Calculated properties

1. a-InGaZnO (In:Ga:Zn = 2:3:1), Ga atom (bonded to 5 O; 2.96 Å from the defect) at an O vacancy holding one H (charge -1; as H on metal; the missing O was bonded to 2 In and 2 Ga; nearest metals In at 1.6 Å, In at 2.1 Å, Ga at 2.2 Å, Ga at 2.3 Å and Zn at 3.4 Å): r2SCAN (remark: not checked against measurements; a learned potential made the glass; metals trap two of the electrons, and in HSE06 such forms are almost never as stable as charge +1; without the cell's charged background, about 0.2 eV higher per unit of positive charge; with the core hole its sign may differ) Ga 1s BE shift (initial state only) vs. mean Ga BE of the defect-free film -0.22 eV, Ga 1s binding energy shift in the initial-state approximation, relative to the same atom without the defect -0.02 eV
2. amorphous In-Ga-Zn oxide (In:Ga:Zn = 1:1:4), Ga atom (bonded to 4 O; 3.76 Å from the defect) at an O vacancy holding one H (charge -1; as H on metal; the missing O was bonded to 1 Ga and 2 Zn; nearest metals Zn at 1.4 Å, Ga at 1.8 Å, Zn at 2.0 Å, Zn at 3.4 Å and In at 3.6 Å): r2SCAN (remark: not checked against measurements; a learned potential made the glass; it may ionize in a larger cell; metals trap two of the electrons, and in HSE06 such forms are almost never as stable as charge +1; without the cell's charged background, about 0.2 eV higher per unit of positive charge; with the core hole its sign may differ) Ga 1s BE shift (initial state only) vs. mean Ga BE of the defect-free film -0.39 eV, Ga 1s binding energy shift in the initial-state approximation, relative to the same atom without the defect -0.05 eV
3. amorphous Ga-Zn oxide (Ga:Zn = 5:1), Ga atom (bonded to 4 O; 3.50 Å from the defect) at an O vacancy holding one H (charge +1; as H on metal; the missing O was bonded to 3 Ga; nearest metals Ga at 1.9 Å, Ga at 2.0 Å, Ga at 2.1 Å, Ga at 3.0 Å and Ga at 3.5 Å): r2SCAN (remark: not checked against measurements; a learned potential made the glass; without the cell's charged background, about 0.2 eV higher per unit of positive charge; with the core hole its sign may differ) Ga 1s BE shift (initial state only) vs. mean Ga BE of the defect-free film -0.28 eV, Ga 1s binding energy shift in the initial-state approximation, relative to the same atom without the defect 0.04 eV
4. amorphous In-Ga oxide (In:Ga = 1:1), Ga atom (bonded to 4 O; 3.78 Å from the defect) at interstitial H (charge -1; as H on metal; nearest metals In at 1.7 Å, Ga at 2.7 Å, In at 2.8 Å, Ga at 2.8 Å and Ga at 3.4 Å): r2SCAN (remark: not checked against measurements; a learned potential made the glass; usually not the lowest form at this charge; without the cell's charged background, about 0.2 eV higher per unit of positive charge; with the core hole its sign may differ) Ga 1s BE shift (initial state only) vs. mean Ga BE of the defect-free film -0.06 eV, Ga 1s binding energy shift in the initial-state approximation, relative to the same atom without the defect 0.05 eV
5. amorphous indium-gallium oxide (1:5 In:Ga), Ga atom (with a share of the trapped electrons; neighbours O at 1.94, 1.99 and 2.13 Å; nearest metal Ga at 2.92 Å; 1.89 Å from the defect) at an O vacancy (charge 0; the missing O was bonded to 3 Ga; nearest metals Ga at 1.9 Å, Ga at 2.2 Å, Ga at 2.4 Å, Ga at 2.6 Å and Ga at 3.9 Å): r2SCAN (remark: not checked against measurements; a learned potential made the glass; with the core hole its sign may differ) Ga 1s BE shift (initial state only) vs. mean Ga BE of the defect-free film -0.45 eV, Ga 1s binding energy shift in the initial-state approximation, relative to the same atom without the defect -0.59 eV
6. amorphous Ga-Zn oxide (Ga:Zn = 1:2), Ga atom (bonded to 4 O; 2.78 Å from the defect) at interstitial H (charge -1; as a hydroxyl; nearest metals Ga at 2.5 Å, Zn at 2.6 Å, Zn at 2.7 Å, Zn at 2.8 Å and Ga at 2.8 Å): r2SCAN (remark: not checked against measurements; a learned potential made the glass; metals trap two of the electrons, and in HSE06 such forms are almost never as stable as charge +1; without the cell's charged background, about 0.2 eV higher per unit of positive charge; with the core hole its sign may differ) Ga 1s BE shift (initial state only) vs. mean Ga BE of the defect-free film -0.09 eV, Ga 1s binding energy shift in the initial-state approximation, relative to the same atom without the defect -0.16 eV
7. a-InGaZnO (In:Ga:Zn = 1:4:1), Ga atom (bonded to 5 O; to 4 O without the defect; 3.18 Å from the defect) at an O vacancy (charge +2; the missing O was bonded to 3 Ga; nearest metals Ga at 2.4 Å, Ga at 2.8 Å, Ga at 2.9 Å, Ga at 3.2 Å and Ga at 3.3 Å): r2SCAN (remark: not checked against measurements; a learned potential made the glass; includes a lasting rearrangement of the glass; without the cell's charged background, about 0.2 eV higher per unit of positive charge; with the core hole its sign may differ) Ga 1s BE shift (initial state only) vs. mean Ga BE of the defect-free film 0.21 eV, Ga 1s binding energy shift in the initial-state approximation, relative to the same atom without the defect 0.03 eV
8. Ga2O3 in the amorphous state, Ga atom (bonded to 4 O; 1.92 Å from the defect) at an O vacancy (charge +2; the missing O was bonded to 3 Ga; nearest metals Ga at 1.9 Å, Ga at 2.4 Å, Ga at 2.7 Å, Ga at 3.0 Å and Ga at 3.2 Å): r2SCAN (remark: not checked against measurements; a learned potential made the glass; without the cell's charged background, about 0.2 eV higher per unit of positive charge; with the core hole its sign may differ) Ga 1s BE shift (initial state only) vs. mean Ga BE of the defect-free film 0.67 eV, Ga 1s binding energy shift in the initial-state approximation, relative to the same atom without the defect 0.53 eV